DFT results

Ca3Sb2Br6 (R-3m) by vdW-DF3-opt2 => crystal density 3.91 g/cm3, energy relative to competing phases 25 meV/atom